MoSSe/WSe2 bilayer (AbA BaB stacking, top layer ordered Se-Mo-S from the interface outward), bottom-up stacking notation, uppercase anions, strained into a commensurate 1×1 cell by optB86b-vdW (remark: not checked against measurements) → electrostatic potential of the top vacuum region relative to the bottom one -779.6 mV, frequency of the shearing vibration between rigid layers 18.1 1/cm, rigid-layer LBM frequency 30.1 1/cm
Mo(N(CH3)2)3(NH) adsorbed on Mo/N-terminated β-Mo2N(001) by r2SCAN+rVV10//rev-vdW-DF2 (remark: the same calculation in rev-vdW-DF2 missed its lab check) → formation energy taking Mo(s), CH4(g), NH3(g) and H2(g) as the reference states 2.61 eV
amorphous In-Ga-O with In:Ga = 1:1, O atom (bonded to 4 In at 2.15 to 2.24 Å), pristine, quenched model 4 by r2SCAN with semicore states (remark: such values missed their lab check; a learned potential made the glass) → nuclear quadrupole coupling constant C_Q of ¹⁷O 2.70 MHz
monoclinic ZrO2 [P21/c], vacancy of O next to interstitial H, charge -2, spin 1/2, on the O site with 4 Zr at a mean 2.21 Å, about C1 symmetry, nucleus: Zr with 1 H at 2.07 Å and 6 O at 2.07 to 2.31 Å, 3.27 Å from the atom with the most spin by r2SCAN on HSE06 geometries (remark: not checked against measurements) → ⁹¹Zr quadrupole coupling constant CQ 25.3 MHz